Simulation summary

[rev-vdW-DF2//r2SCAN+rVV10] hydroxylated α-cristobalite SiO2(101) with 4.9 single silanols per nm², reaction O-H* + V(NEtMe)4 → O-V(NEtMe)3* + HNEtMe (first ligand exchange), 1.63 nm² cell (remark: r2SCAN+rVV10 missed its lab check on barriers; a barrierless path may exist; a higher saddle may lie on the way; other bonds change too; the saddle covers only a later part of the step; the saddle covers only part of the step): reverse reaction barrier relative to the adsorbed product state = 0.71 eV